DFT results

* Zn at the Σ3 (112)[11̄0] symmetric tilt grain boundary (coherent twin) in bcc Mo, dopant on Mo site, 1.37 dopant atoms/nm²: r²SCAN + Landauer transport (remark: this method missed its lab check on pure metals' clean boundaries; may not be converged) specific resistance added to the clean boundary's 0.073 fΩ m², specific resistance 0.733 fΩ m², mean electron reflection probability 46.8 %, Landauer conductance per area 0.6382 ×10¹⁵ S/m²
* fcc Cu Σ5 (310)[001] symmetric tilt grain boundary with O segregant, interstitial site, solute coverage 1.24 atoms/nm²: PBEsol + Landauer transport (remark: the same calculation in r2SCAN missed its lab check on pure metals' clean boundaries) specific resistance added to the clean boundary's 0.151 fΩ m², specific resistance 0.303 fΩ m², mean electron reflection probability 25.8 %, Landauer conductance per area 0.8517 ×10¹⁵ S/m²